First-principles data

| Formula | System | Method | Remark | Initial-state Ga 1s core-level binding energy shift relative to the Ga average in the defect-free film [eV] | Initial-state Ga 1s core-level binding energy shift relative to the same atom in the defect-free structure [eV] |
|---|---|---|---|---|---|
| a-InGaZnO (In:Ga:Zn = 1:4:1) | Ga atom (bonded to 4 O; 3.32 Å from the defect) at interstitial H (charge +1; as a hydroxyl; nearest metals Ga at 2.4 Å, In at 2.8 Å, Ga at 2.8 Å, Ga at 3.0 Å and In at 3.1 Å) | DFT-r2SCAN | not checked against measurements; a learned potential made the glass; without the cell's charged background, about 0.2 eV higher per unit of positive charge; with the core hole its sign may differ | 0.10 | 0.15 |
| amorphous Ga-Zn mixed oxide with a molar Ga-to-Zn ratio of 1:1 | Ga atom (bonded to 4 O; 3.14 Å from the defect) at interstitial H (charge -1; as H on metal; nearest metals Zn at 1.7 Å, Zn at 1.7 Å, Ga at 3.1 Å, Ga at 3.2 Å and Ga at 3.4 Å) | DFT-r2SCAN | not checked against measurements; a learned potential made the glass; usually not the lowest form at this charge; without the cell's charged background, about 0.2 eV higher per unit of positive charge; with the core hole its sign may differ | -0.25 | -0.17 |
| amorphous In-Ga-Zn oxide (In:Ga:Zn = 3:1:2) | Ga atom (with a share of the trapped electrons; neighbours O at 1.88, 1.90 and 1.93 Å; nearest metal Zn at 2.41 Å; 2.97 Å from the defect) at interstitial H (charge -1; as a hydroxyl; nearest metals Ga at 2.3 Å, In at 2.6 Å, In at 2.8 Å, In at 2.8 Å and Ga at 3.0 Å) | DFT-r2SCAN | not checked against measurements; a learned potential made the glass; it may ionize in a larger cell; metals trap two of the electrons, and in HSE06 such forms are almost never as stable as charge +1; without the cell's charged background, about 0.2 eV higher per unit of positive charge; with the core hole its sign may differ | -0.18 | 0.01 |
| a-InGaZnO (In:Ga:Zn = 1:3:2) | Ga atom (bonded to 4 O; 3.77 Å from the defect) at an O vacancy (charge 0; the missing O was bonded to 1 Ga and 3 Zn; nearest metals Zn at 1.2 Å, Ga at 1.4 Å, Zn at 3.0 Å, Zn at 3.2 Å and Ga at 3.2 Å) | DFT-r2SCAN | not checked against measurements; a learned potential made the glass; includes a lasting rearrangement of the glass; with the core hole its sign may differ | -0.08 | -0.05 |
| amorphous In-Ga mixed oxide with a molar In-to-Ga ratio of 2:1 | Ga atom (bonded to 5 O; 3.34 Å from the defect) at interstitial H (charge -1; as H on metal; nearest metals In at 1.9 Å, In at 1.9 Å, Ga at 2.6 Å, In at 3.2 Å and Ga at 3.3 Å) | DFT-r2SCAN | not checked against measurements; a learned potential made the glass; usually not the lowest form at this charge; includes a lasting rearrangement of the glass; without the cell's charged background, about 0.2 eV higher per unit of positive charge; with the core hole its sign may differ | 0.00 | 0.01 |
| amorphous Ga-Zn oxide (Ga:Zn = 1:2) | Ga atom (bonded to 4 O; 3.33 Å from the defect) at an O vacancy (charge +2; the missing O was bonded to 1 Ga and 2 Zn; nearest metals Zn at 1.7 Å, Ga at 2.6 Å, Zn at 3.1 Å, Zn at 3.2 Å and Ga at 3.3 Å) | DFT-r2SCAN | not checked against measurements; a learned potential made the glass; without the cell's charged background, about 0.2 eV higher per unit of positive charge; with the core hole its sign may differ | 0.25 | -0.04 |
| amorphous In-Ga mixed oxide with a molar In-to-Ga ratio of 1:1 | Ga atom (bonded to 4 O; to 5 O without the defect; 2.37 Å from the defect) at an O vacancy holding two H (charge +2; as one H on metal and a hydroxyl; the missing O was bonded to 3 In and 1 Ga; nearest metals In at 2.0 Å, In at 2.2 Å, Ga at 2.4 Å, In at 2.8 Å and In at 3.8 Å) | DFT-r2SCAN | not checked against measurements; a learned potential made the glass; without the cell's charged background, about 0.2 eV higher per unit of positive charge; with the core hole its sign may differ | 0.43 | 0.39 |
| glassy Ga2O3 | Ga atom (bonded to 6 O; 3.91 Å from the defect) at an O vacancy (charge +2; the missing O was bonded to 3 Ga; nearest metals Ga at 1.6 Å, Ga at 2.1 Å, Ga at 2.2 Å, Ga at 3.1 Å and Ga at 3.3 Å) | DFT-r2SCAN | not checked against measurements; a learned potential made the glass; includes a lasting rearrangement of the glass; without the cell's charged background, about 0.2 eV higher per unit of positive charge; with the core hole its sign may differ | -0.32 | 0.02 |
| amorphous Ga-Zn oxide (Ga:Zn = 1:5) | Ga atom (bonded to 4 O; 3.83 Å from the defect) at an O vacancy with one H 2.8 Å away (charge -1; as H on metal; the missing O was bonded to 1 Ga and 2 Zn; the metals nearest to the vacant site are Zn at 1.5 Å, Ga at 1.6 Å, Zn at 1.9 Å, Zn at 3.2 Å and Zn at 3.5 Å) | DFT-r2SCAN | not checked against measurements; a learned potential made the glass; metals trap two of the electrons, and in HSE06 such forms are almost never as stable as charge +1; without the cell's charged background, about 0.2 eV higher per unit of positive charge; with the core hole its sign may differ | -0.16 | -0.10 |
| a-InGaZnO (In:Ga:Zn = 2:1:2) | Ga atom (bonded to 5 O; 3.66 Å from the defect) at interstitial H (charge -1; as H on metal; nearest metals In at 1.8 Å, In at 2.2 Å, Ga at 2.7 Å, Zn at 2.8 Å and Ga at 2.9 Å) | DFT-r2SCAN | not checked against measurements; a learned potential made the glass; usually not the lowest form at this charge; without the cell's charged background, about 0.2 eV higher per unit of positive charge; with the core hole its sign may differ | -0.37 | -0.18 |
| InGaZnO4 (amorphous, low density, 5.53 g/cm³) | Ga atom (bonded to 5 O; 2.89 Å from the defect) at interstitial H (charge +1; as a hydroxyl; nearest metals In at 2.5 Å, In at 2.6 Å, Ga at 2.9 Å, In at 3.2 Å and In at 3.5 Å) | DFT-r2SCAN | not checked against measurements; a learned potential made the glass; without the cell's charged background, about 0.2 eV higher per unit of positive charge; with the core hole its sign may differ | -0.33 | 0.02 |
| amorphous In-Ga mixed oxide with a molar In-to-Ga ratio of 1:5 | Ga atom (with a share of the trapped electrons; neighbours O at 1.89, 1.94 and 1.96 Å; nearest metal Ga at 2.55 Å; 1.41 Å from the defect) at an O vacancy (charge 0; the missing O was bonded to 3 Ga; nearest metals Ga at 1.4 Å, Ga at 1.7 Å, Ga at 2.8 Å, Ga at 3.1 Å and Ga at 3.3 Å) | DFT-r2SCAN | not checked against measurements; a learned potential made the glass; includes a lasting rearrangement of the glass; with the core hole its sign may differ | -0.34 | -0.12 |
| amorphous Ga-Zn mixed oxide with a molar Ga-to-Zn ratio of 2:1 | Ga atom (bonded to 4 O; 3.54 Å from the defect) at interstitial H (charge -1; as H on metal; nearest metals Ga at 1.5 Å, Ga at 3.3 Å, Zn at 3.3 Å, Ga at 3.3 Å and Ga at 3.4 Å) | DFT-r2SCAN | not checked against measurements; a learned potential made the glass; usually not the lowest form at this charge; includes a lasting rearrangement of the glass; without the cell's charged background, about 0.2 eV higher per unit of positive charge; with the core hole its sign may differ | 0.24 | -0.02 |
| a-InGaZnO (In:Ga:Zn = 1:1:2) | Ga atom (bonded to 4 O; 3.34 Å from the defect) (the higher in shift of 2 such) at an O vacancy (charge +2; the missing O was bonded to 2 In and 1 Ga; nearest metals In at 2.3 Å, In at 2.3 Å, Ga at 3.2 Å, Ga at 3.3 Å and Ga at 3.3 Å) | DFT-r2SCAN | not checked against measurements; a learned potential made the glass; includes a lasting rearrangement of the glass; without the cell's charged background, about 0.2 eV higher per unit of positive charge; with the core hole its sign may differ | 0.49 | 0.47 |
| a-InGaZnO (In:Ga:Zn = 2:3:1) | Ga atom (bonded to 4 O; 3.15 Å from the defect) at an O vacancy with one H 4.2 Å away (charge -1; as H on metal; the missing O was bonded to 2 In and 2 Ga; the metals nearest to the vacant site are In at 1.6 Å, Zn at 1.8 Å, Ga at 1.9 Å, Ga at 3.1 Å and Ga at 3.6 Å) | DFT-r2SCAN | not checked against measurements; a learned potential made the glass; it may ionize in a larger cell; metals trap two of the electrons, and in HSE06 such forms are almost never as stable as charge +1; without the cell's charged background, about 0.2 eV higher per unit of positive charge; with the core hole its sign may differ | -0.10 | 0.02 |
| amorphous In-Ga-Zn oxide (In:Ga:Zn = 2:1:3) | Ga atom (bonded to 5 O; 2.60 Å from the defect) at interstitial H (charge +1; as a hydroxyl; nearest metals In at 2.5 Å, In at 2.6 Å, Ga at 2.6 Å, Zn at 2.7 Å and In at 2.7 Å) | DFT-r2SCAN | not checked against measurements; a learned potential made the glass; without the cell's charged background, about 0.2 eV higher per unit of positive charge; with the core hole its sign may differ | 0.20 | 0.13 |